Simulation summary

| compound | method | Re-O distance (new bond, first product) [Å] | Mayer bond order of the first product's new rhenium–oxygen bond | Hirshfeld stockholder charge on the first product's rhenium atom [e] | length of the newly formed H–F bond in the second product [Å] | MBO of the newly formed H–F bond in product 2 |
|---|---|---|---|---|---|---|
| protolytic elimination of HF from ReF6 + H2O2 to form Re(OOH)F5 in the gas phase | ωB97X-D3(BJ) | 1.86 | 1.30 | 0.86 | 0.93 | 0.97 |